Calculated properties

[PBEsol] hexagonal wurtzite Al0.67Sc0.33N with a cation-site Si fraction of 2.08% and an anion-site C fraction of 2.08%, σ = 0, Al31Sc16SiCN47 SQS (one configuration), homogeneous P reversal, wurtzite → h-BN-like → inverted wurtzite (remark: not checked against measurements): energy barrier for polarization reversal = 61.8 meV per formula unit, energy of the switched state referenced to the as-built state, dopants staying on the same sites = 1.2 meV per formula unit, P_s = ΔP/2 along the c axis = 107.7 μC/cm²
[CCSD(T)//ωB97X-D3(BJ)] gas-phase dissociative ionization e⁻ + Te(NH2)(NEt2) → Te(NH2) + NEt2⁺ (rearranged) + 2 e⁻ (remark: not checked against measurements): thermochemical reaction threshold ΔE(0 K) = 7.02 eV
[LDA] Pb-substituted perovskite BaTiO3 (1 Pb on Ba sites per 8 formula units), sp. gr. R3m, zero applied stress, pseudo-cubic basis with c ≥ b ≥ a (remark: not checked against measurements; includes local shifts around the defects): site-averaged Ti polar displacement δ_a = 0.081 Å, mean polar displacement Δ_Ti along b = 0.081 Å, average polar displacement of Ti along c = 0.081 Å
[rev-vdW-DF2] a bilayer of H-MoSTe (S-Mo-Te from the bottom) on H-MoSTe (Te-Mo-S from the bottom) sliding from AbA BcB to AbA CaC stacking, sites lettered from the bottom, anions in capitals (remark: not checked against measurements): lattice const. (fixed to the 1L value) = 3.342 Å, change in the electrostatic potential offset (upper vacuum plateau minus lower) = 181.4 mV, 2D ferroelectric polarization (half the magnitude of the out-of-plane dipole change per area on switching) = 0.803 pC/m, second-order 2D elastic constant C11 of a single sheet = 110.9 N/m, second-order 2D elastic constant C12 of a single sheet = 23.5 N/m
[r2SCAN+rVV10] initially bare Cu2O(111), after replacing 7.3 O per nm² by 2 Cl each, 1.24 nm^2 surface supercell (remark: a rebuilt layer, which a real surface needn't reach): VBM of the upper half of the slab vs. vacuum = -5.86 eV, E_LUMO − E_vac for the upper half of the slab = -5.59 eV
[r2SCAN] amorphous InGaZnO4 quenched at 3 K/ps, H on metal at an O vacancy holding two H (charge 0) (remark: such values missed their lab check, which had only other elements; a learned potential made the glass; some sites include a lasting rearrangement of the glass): absolute ²H quadrupole coupling constant C_Q, averaged over 16 sites = 0.061 MHz, min abs(C_Q) for ²H over 16 sites = 0.040 MHz, ²H nuclear quadrupole coupling constant C_Q (absolute value, maximum over 16 sites) = 0.085 MHz, standard deviation (1σ) of the magnitude of the ²H quadrupolar coupling constant C_Q over 16 sites = 0.012 MHz, mean abs(C_Q) of ²H over 3 sites coordinated by 1 In = 0.055 MHz, ⟨abs(C_Q)⟩ of ²H over 3 sites bonded to 1 In and 1 Zn = 0.060 MHz
[PBEsol on r2SCAN geometries] interstitial Pt in amorphous Hf41Si11N48, relaxed from the largest voids, site-averaged (remark: not checked against measurements; a learned potential made the glass): dissolution energy relative to bulk Pt = -0.90 eV
[RPBE//rev-vdW-DF2] RuF2 on Al/Ru-terminated RuAl(110) (remark: the same calculation in rev-vdW-DF2 missed its lab check): formation energy E_f with respect to solid ruthenium and gaseous HF and H2 = 0.17 eV
[HSE06 on r2SCAN geometries] amorphous In-Ga oxide (In:Ga = 1:5), O atom (bonded to 1 In and 2 Ga; 3.76 Å from the defect) at an O vacancy holding one H (charge -1; as H on metal; the missing O was bonded to 1 In and 2 Ga; nearest metals Ga at 1.3 Å, Ga at 1.8 Å, In at 2.4 Å, Ga at 3.1 Å and Ga at 3.6 Å) (remark: such values missed their lab check; a learned potential made the glass; the structure isn't a minimum in HSE06; it may ionize in a larger cell; metals trap two of the electrons, and in HSE06 such forms are almost never as stable as charge +1): electric quadrupole coupling constant C_Q of the O-17 nucleus = 4.60 MHz
[harmonic transition-state theory on rev-vdW-DF2] CH3OH(ads) → CH3O(ads) + H(ads) on Mo(321) at a PhEt precoverage of 1.2 nm⁻², 1.67 nm² cell, PhEt: ethylbenzene (remark: this method missed its lab check on clean surfaces' barriers; any barrier to entering the layer is left out): log10 of the reactive sticking coefficient at 300 °C, neglecting site blocking by the layer = 0.0
[PBE0-D3(BJ)//ωB97X-D3(BJ)] gaseous Ni(CH3N(CH3)NH)Cl (remark: a ground state's spin is unsure): spin-state splitting (singlet minus triplet) = 3.2 kJ mol⁻¹
[r2SCAN] amorphous indium gallium zinc oxide with an atomic ratio of In:Ga:Zn = 1:2:1, O atom (bonded to 1 In, 1 Ga and 1 Zn; 2.72 Å from the defect) at interstitial H (charge -1; as H on metal; nearest metals Ga at 1.6 Å, Zn at 2.2 Å, Zn at 2.6 Å, Ga at 3.1 Å and Ga at 3.2 Å) (remark: such values missed their lab check; a learned potential made the glass; usually not the lowest form at this charge; includes a lasting rearrangement of the glass): electric quadrupole coupling constant C_Q of the O-17 nucleus = 5.48 MHz, asymmetry parameter η of the electric field gradient tensor = 0.31